First-principles data

[HSE12s+SOC] Ni4AuSn3 in P4/mmm, no. 123, same cell size and shape as Ni4AuGa3: calculated energy band gap = 0.00 eV